{"formula": "PtNiF2", "sg": "R-3m", "xc": "rev-vdW-DF2", "D(E) averaged from about 0.2 eV below to about 0.2 eV above EF [states/eV per atom]": 0.632, "avg. Fermi velocity vF [10⁵ m/s]": 2.966, "spin polarization near the Fermi level [%]": 3.63, "maximum atom-resolved spin moment [Bohr magnetons]": 1.595}
{"formula": "Zn3Bi2", "sg": "P-3m1", "xc": "GGA-PBEsol", "D(E) averaged from about 0.2 eV below to about 0.2 eV above EF [states/eV per atom]": 0.366}